PBEsol gives anhydrite (CaO₄S) in Cmcm, No. 63 (-1.6% biaxial strain in the (001) plane) a longest distance from Ca to its first shell of neighbours of 2.478 Å and a strain normal to the (001) plane of 0.515 %.